ZB InAs, substitutional Sn on the As site (Sn_{As}), charge -1, no free-carrier scattering, 1e20 defects/cm³; HSE06 (partly with r2SCAN force constants) + T-matrix and Boltzmann transport (remark: the same calculation in r2SCAN missed its lab check on dopants that give free carriers; the defect's scattering is probably a little low); lattice thermal conductivity (T = 300 K, boundary mean free path Λ_b = 20 nm): 2.94 W/m·K; lattice thermal conductivity (T = 300 K, boundary mean free path Λ_b = 100 nm): 6.18 W/m·K; lattice thermal conductivity (T = 300 K, boundary mean free path Λ_b = 1000 nm): 12.4 W/m·K
HCOOH adsorbed on Ru(0001)-(2×2)-O with 0.25 ML O in hcp hollows, coverage 0.99 per nm², intact; rev-vdW-DF2 (remark: not checked against measurements); binding energy to the surface (negative if bound): -1.09 eV
the reaction Cu(CF3C(O)CC(CF3)O)(hfac)* → Cu(hfac)* + CF3C(O)CC(CF3)O* on Cu(111), hfac: hexafluoroacetylacetonate; r2SCAN+rVV10//rev-vdW-DF2 (remark: this method puts whole depositions too far uphill); ΔE_rxn (species adsorbed separately): 0.14 eV
Pt on Mo's site beside an adatom of H in free-standing monolayer 2H-MoS2; r2SCAN+rVV10 + spin-orbit coupling (remark: such values missed their lab check); trap level E_t − E_v (2+/1+): -0.63 eV; trap depth E_c − E_t (2+/1+): 2.36 eV; position of the +2/+1 defect transition level relative to E_vac: -6.75 eV; trap level E_t − E_v (1+/0): 0.42 eV; trap depth E_c − E_t (1+/0): 1.31 eV; position of the +1/0 defect transition level relative to E_vac: -5.70 eV
4H-SiC [P63mc, hexagonal], substitutional P on the C site (P_{C}), on the 2a site with 4 Si neighbours at a mean 1.89 Å; r2SCAN with HSE06 band edges + a hydrogenic model with r2SCAN's band mass (remark: the host's gap may be too narrow; this method missed its lab check); trap level E_t − E_v (1+/0): 3.09 eV; trap depth E_c − E_t (1+/0): 0.05 eV [expt.: SiC (4H, P63mc): defect level below the conduction band = 60 meV (for P, donor, hexagonal site), defect level below the conduction band = 93 meV (for P, donor)]
C [Fd-3m], Ni on C's site, net spin 1 μB at charge +1 and 2 μB at charge 0; DD-r2SCAN (remark: the spin is unsure); ΔQ (+1/0): 0.88 amu^½ Å; maximum atomic displacement between charge states +1 and 0: 0.09 Å
hydroxylated monoclinic HfO2(-111), with 2.3 terminal OH, 2.3 bridging OH and 2.3 H2O per nm², reaction O-H* + SiMe3(NMe2) → O-SiMe3* + HNMe2 (first ligand exchange), 1.31 nm² cell; HSE06-D3(BJ)//r2SCAN+rVV10 (remark: r2SCAN+rVV10 missed its lab check on barriers; a higher saddle may lie on the way; a lower path may exist); intrinsic activation energy (adsorbed state to transition state): 0.64 eV; saddle-point energy relative to the reactant asymptote: -0.29 eV
Ru(EtCp)2 adsorbed on Ru/Si-terminated CsCl-type RuSi(110); rev-vdW-DF2; ZPE change on adsorption: -0.01 eV; q_ads (Bader): 0.08 e; ΔΦ upon adsorption (1 adsorbate per 1.7 nm²): -0.85 eV; highest harmonic vibrational frequency of the adsorbate: 3148 cm-1